- (010) Sc₆Se₅S surface (C2/m, monoclinic), 11.4 Å film: HSE06 E_vac − EF 2.85 eV
- (110) TaRuFeAl surface (F4̄3m, cubic), 8.5 Å film: HSE06 (remark: doubtful) E_vac − EF 4.75 eV
- YTiCu₂Pd₄ (Pmm2, orthorhombic): HSE06 DOS near EF (about ±0.4 eV) 0.422 states/eV per atom, enthalpy of mixing ΔH_mix from the Pmm2 end members YTiPd₆ and YTiCu₆ -63.31 meV atom⁻¹
- TlCdSbCl6 (P312), (11-20) surface, 3.4 Å film: HSE06 conduction band minimum below the vacuum level 3.97 eV
- stannite Cu₂CdGeTe₄, Lu on the Cd site, 1 in 4: PBEsol lattice parameter along the a axis 6.174 Å, lattice constant c 11.93 Å, mean dopant-site bond length (CN = 4) 2.875 Å, per-atom volume change ΔV/V0 1.405 %
- CaH₂PbO₂Br₂ (Cm, monoclinic), N on the O site (3-fold site), 1 in 8: HSE06 ΔE_sub 5.09 eV
- Be2AlGaSi2N6 (P1): mBEEF atomic volume 9.1 Å^3/atom
- CoPd2 (I4/mmm), (001) surface, 11.1 Å film: SOGGA (remark: doubtful: it includes the strain energy of another functional's geometry) E_surf 1.90 J m-2
- (010) V₂Se₃ surface (P2₁/m, monoclinic), 9.8 Å film: r²SCAN E_surf 0.59 J m-2
- Pd4Sn (Fdd2), (100) surface, 9.6 Å film: MACE-MPA-0 (machine-learned potential) (remark: doubtful: the cells may differ in a second way, such as a distortion that only some of them made, so their differences needn't come from the stated change) E_surf 1.01 J m-2
- (010) Sr₂Pt₂In surface (C2/c, monoclinic), 11.9 Å film: r2SCAN+SOC DOS near EF (about ±0.2 eV) 0.428 states/eV per atom
- TeSO₄ (Ima2, orthorhombic): PBEsol ΔEf -1.12 eV/atom
- Ba4IrCuZn2 (P-6m2), neutral Ba vacancy (next to 3 Ir and 3 Zn), 32-atom cell: r²SCAN mean radial shift ⟨Δr⟩ of the defect's first neighbours (negative if inward) -0.034 Å, largest displacement of a host atom 0.164 Å
- Al3PAsSb (C2221): LDA directionally averaged hole effective mass (harmonic mean) 0.279 m_0
- (100) Li₂TlAsS₄ surface (I4̄2m, tetragonal), 13.2 Å film: PBEsol E_surf 0.29 J m-2
- ordered Ge₀.₇₅Si₀.₂₅ (Pmma, orthorhombic), Pb on the Ge site (site 3 of 3), 1 in 24: HISS+SOC calculated maximum gap around the Fermi energy 0.991 eV, calculated electronic gap between occupied and empty levels 0.991 eV